{"compound": "orthorhombic Bi4O4TeS", "space_group": "Cmmm", "method": "GGA-PBEsol", "remark": "doubtful: it relaxed to a cell whose proportions differ from the given one's by over 8%", "me* [m_e]": 0.15}
{"compound": "tetragonal Rb2MgGeTe4", "space_group": "I-42m", "system": "(100)-plane biaxial strain: -1.6%", "method": "r²SCAN", "remark": "doubtful", "static k value": 8}
{"compound": "tetragonal Pd6Au2CdAg3", "space_group": "I4mm", "method": "r²SCAN", "remark": "without LO-TO splitting", "ω_max(Γ) [cm^-1]": 192}
{"compound": "InAl3P2As2", "space_group": "Cm", "method": "GGA-PBEsol", "remark": "without LO-TO splitting", "ω_max(Γ) [cm^-1]": 421}
{"compound": "ideal beta-cristobalite germania", "space_group": "Fd-3m", "method": "PBEsol+U", "theoretical energy band gap [eV]": 2.8, "experiment": "GeO2 (rutile, P42/mnm): band gap = 4.68 eV"}
{"compound": "monoclinic AgInSTe", "space_group": "Cc", "method": "MACE-MPA-0+D3(BJ) (machine-learned potential)", "mean atomic volume [Å3/atom]": 29}
{"compound": "tetragonal RbTaAs2", "space_group": "I-42d", "method": "HSE", "mean atomic volume [Å3/atom]": 36}
{"compound": "tetragonal SrCa2Ga3", "space_group": "P4/mmm", "method": "HSE", "remark": "doubtful", "N(E) within ~0.2 eV of EF [states/eV per atom]": 0.441}
{"compound": "γ-gallium(II) selenide", "space_group": "R3m", "system": "+0.8% [11-20] uniaxial strain", "method": "rVV10", "E(ε) − E(0) [meV atom⁻¹]": 0.385, "stress along the uniaxial loading direction (positive for tension) [GPa]": 0.596}
{"compound": "trigonal NaLiNb2O4", "space_group": "P-3m1", "system": "superlattice with a 1 + 1 repeat", "method": "PBEsol+DMFT", "largest local d moment surviving at long times in the paramagnet [Bohr magnetons]": 0.000, "largest equal-time local magnetic moment of any d shell [Bohr magnetons]": 1.510}
{"compound": "monoclinic Na3Ag2AuCl6", "space_group": "C2/m", "method": "HSE", "theoretical energy band gap [eV]": 4.5}
{"compound": "tetragonal AuGaS2", "space_group": "I-42d", "method": "r²SCAN", "mean atomic volume [Å3/atom]": 21}
{"compound": "tetragonal rutile stannic oxide", "method": "M08-SO", "theoretical energy band gap [eV]": 6.0, "experiment": "band gap = 3.6 eV (n-type)"}
{"compound": "1T-palladium diselenide", "system": "+2% [0001] uniaxial strain", "method": "MACE-MPA-0 (machine-learned potential)", "E(ε) − E(0) [meV atom⁻¹]": 0.749, "stress along the uniaxial loading direction (positive for tension) [GPa]": 0.539}
{"compound": "orthorhombic Hf2ZrTaN4", "space_group": "Pmm2", "method": "PET-MAD-S 1.6 (machine-learned potential)", "modulus of rigidity (Hill average) [GPa]": 181.6, "Young's modulus E in the Hill approximation [GPa]": 431.5, "νH": 0.188, "aggregate compressional wave velocity VP [km s⁻¹]": 6.146, "S-wave velocity of the polycrystalline material [km s⁻¹]": 3.809, "elastic Debye temperature θD [K]": 556.2}
{"compound": "tetragonal Nb5Ni", "space_group": "P4/mmm", "method": "SevenNet-l3i5 (machine-learned potential)", "lowest zone-center optical phonon frequency (negative if imaginary) [cm^-1]": 64.30}